1. Al₄IrGe (I4₁/amd): r2SCAN CIELAB lightness L* 74, a* value -2, CIELAB yellow-blue coordinate b* -4, CIELAB chroma C* 4
2. Cs2Pb3Br8 (C2/m): HSE06 calculated minimum direct energy gap 3.91 eV, calculated energy gap including spin-orbit interaction 3.40 eV, calculated E_g^dir (with SOC) 3.40 eV
3. Ga₂NiEr (Cmcm): r2SCAN zz component of the Ni electric-field-gradient tensor in its principal axis system 3.22 ×10²¹ V/m², EFG asymmetry (Ni) 0.56, Ni quadrupolar coupling constant C_Q (absolute value) 12.6 MHz, highest nuclear quadrupole resonance frequency of nickel 6.62 MHz, zz component of the Ga electric-field-gradient tensor in its principal axis system 6.22 ×10²¹ V/m², EFG asymmetry (Ga) 0.07
4. FeMo₄V₅ (P4/mmm): r2SCAN V-3d N(E_F) per eV per V atom 0.51, Mo-4d N(E_F) per eV per Mo atom 0.38, Fe-3d N(E_F) per eV per Fe atom 0.31
5. SrAlSn3 (I4mm): r2SCAN interband part of Im ε(ω) at a photon energy of 3 eV 19, interband part of Im ε(ω) at a photon energy of 5 eV 4.7
6. Li2MnAlO4 (P21/c): r2SCAN+U average net Bader charge per Li atom 0.90 e, average net Bader charge per Mn atom 1.77 e, average net Bader charge per Al atom 2.57 e, average net Bader charge per O atom -1.53 e
7. Ti2Ni3Pt3 (Pmmm): r2SCAN average volume per atom 13.3 Å^3/atom
8. Bi₂Fr₃Cl₉ (P3̄m1): r2SCAN+rVV10 electron DOS effective mass 0.75 mₑ, CB effective density of states at 300 K 1.6e+19 cm^-3, energy offset of the second conduction band from the first 0.09 eV, effective mass of holes 1.4 mₑ, valence-band density-of-states effective mass 2.5 mₑ, effective density of states for holes at T = 300 K 9.7e+19 cm^-3